Calculated properties

[r2SCAN + spin-orbit coupling] Ag₂CdSiTe₃Se (space group Cm), holes (remark: The undoped crystal's own electrons and holes change the coefficient by 10 μV/K or more up to 10¹⁸ per cm³ at 600 K and up to 10¹⁹ at 900 K, and the second set's often at heavier doping and lower temperature too. Those values hang on the gap, and on giving electrons and holes the same relaxation time. r2SCAN usually makes a gap too narrow. HSE06 gives these bands a gap of 1.01 eV): highest power factor normalised by the relaxation time at 300 K with a Seebeck coefficient of magnitude no less than 100 microvolts per K = 10 ×10¹⁰ W/(m K² s)
[HSE06 + spin-orbit coupling] α-RuP₄ (space group P2₁/c), holes: (S²σ/τ)_max at T = 300 K = 23 ×10¹⁰ W/(m K² s), (S²σ/τ)_max at T = 600 K = 59 ×10¹⁰ W/(m K² s), (S²σ/τ)_max at T = 900 K = 86 ×10¹⁰ W/(m K² s)
[r2SCAN + spin-orbit coupling] TlSe-type InGaSe2 (space group I4/mcm), electrons (remark: The undoped crystal's own electrons and holes change the coefficient by 10 μV/K or more up to 10¹⁹ per cm³ at 300 K, up to 10²⁰ at 600 K and up to 10²⁰ at 900 K, and the second set's often at heavier doping and lower temperature too. Those values, of which some even have their sign reversed, hang on the overlap, and on giving electrons and holes the same relaxation time. r2SCAN can close a real gap. HSE06 gives these bands a gap of 0.10 eV): (S²σ/τ)_max at T = 300 K = 2.7 ×10¹⁰ W/(m K² s), (S²σ/τ)_max at T = 600 K = 9.7 ×10¹⁰ W/(m K² s), (S²σ/τ)_max at T = 900 K = 18 ×10¹⁰ W/(m K² s)
[r2SCAN + spin-orbit coupling] Ta₂PtSe₇ (space group C2/m), holes (remark: The undoped crystal's own electrons and holes change the coefficient by 10 μV/K or more up to 10²⁰ per cm³ at 300 K, up to 10²¹ at 600 K and up to 10²¹ at 900 K, and the second set's often at heavier doping and lower temperature too. Those values, of which some even have their sign reversed, hang on the overlap, and on giving electrons and holes the same relaxation time. r2SCAN can close a real gap. HSE06 gives these bands no gap): (S²σ/τ)_max at T = 300 K = 1.2 ×10¹⁰ W/(m K² s), (S²σ/τ)_max at T = 600 K = 2.8 ×10¹⁰ W/(m K² s), (S²σ/τ)_max at T = 900 K = 3.8 ×10¹⁰ W/(m K² s)
[r2SCAN + spin-orbit coupling] cation-ordered rock-salt Li₃NbO₄, holes (remark: The holes are so heavy that they may hop rather than move in bands, which the calculation assumes): (S²σ/τ)_max at T = 300 K = 13 ×10¹⁰ W/(m K² s), (S²σ/τ)_max at T = 600 K = 16 ×10¹⁰ W/(m K² s), (S²σ/τ)_max at T = 900 K = 17 ×10¹⁰ W/(m K² s)
[r2SCAN + spin-orbit coupling] xenotime TbPO₄, holes: (S²σ/τ)_max at T = 300 K = 17 ×10¹⁰ W/(m K² s), (S²σ/τ)_max at T = 600 K = 47 ×10¹⁰ W/(m K² s), (S²σ/τ)_max at T = 900 K = 63 ×10¹⁰ W/(m K² s)
[HSE06 + spin-orbit coupling] RbNaTiO₃ (space group C2/c), holes: (S²σ/τ)_max at T = 300 K = 22 ×10¹⁰ W/(m K² s), (S²σ/τ)_max at T = 600 K = 43 ×10¹⁰ W/(m K² s), (S²σ/τ)_max at T = 900 K = 53 ×10¹⁰ W/(m K² s)
[HSE06 + spin-orbit coupling] Ta₂NbO₇F (space group Cmmm), holes: (S²σ/τ)_max at T = 300 K = 16 ×10¹⁰ W/(m K² s), (S²σ/τ)_max at T = 600 K = 30 ×10¹⁰ W/(m K² s), (S²σ/τ)_max at T = 900 K = 44 ×10¹⁰ W/(m K² s)
[r2SCAN + spin-orbit coupling] AgZn₂InTe₄ (space group I4̄2m), holes (remark: The undoped crystal's own electrons and holes change the coefficient by 10 μV/K or more up to 10¹⁸ per cm³ at 900 K, and the second set's often at heavier doping and lower temperature too. Those values hang on the gap, and on giving electrons and holes the same relaxation time. r2SCAN usually makes a gap too narrow. HSE06 gives these bands a gap of 1.28 eV): (S²σ/τ)_max at T = 300 K = 5.6 ×10¹⁰ W/(m K² s), (S²σ/τ)_max at T = 600 K = 17 ×10¹⁰ W/(m K² s), (S²σ/τ)_max at T = 900 K = 32 ×10¹⁰ W/(m K² s)
[HSE06 + spin-orbit coupling] NbO(PO₄) (space group Pna2₁), electrons in the conduction band: (S²σ/τ)_max at T = 300 K = 28 ×10¹⁰ W/(m K² s), (S²σ/τ)_max at T = 600 K = 40 ×10¹⁰ W/(m K² s), (S²σ/τ)_max at T = 900 K = 46 ×10¹⁰ W/(m K² s)
[r2SCAN + spin-orbit coupling] 2H-AgInO₂, holes (remark: The undoped crystal's own electrons and holes change the coefficient by 10 μV/K or more up to 10¹⁸ per cm³ at 600 K and up to 10¹⁹ at 900 K, and the second set's often at heavier doping and lower temperature too. Those values, of which some even have their sign reversed, hang on the gap, and on giving electrons and holes the same relaxation time. r2SCAN usually makes a gap too narrow. HSE06 gives these bands a gap of 1.64 eV): (S²σ/τ)_max at T = 300 K = 49 ×10¹⁰ W/(m K² s), (S²σ/τ)_max at T = 600 K = 79 ×10¹⁰ W/(m K² s), (S²σ/τ)_max at T = 900 K = 97 ×10¹⁰ W/(m K² s)
[r2SCAN + spin-orbit coupling] ZnH2C4O4 (space group C2/c), holes (remark: The holes are so heavy that they may hop rather than move in bands, which the calculation assumes): (S²σ/τ)_max at T = 300 K = 9.1 ×10¹⁰ W/(m K² s), (S²σ/τ)_max at T = 600 K = 11 ×10¹⁰ W/(m K² s), (S²σ/τ)_max at T = 900 K = 11 ×10¹⁰ W/(m K² s)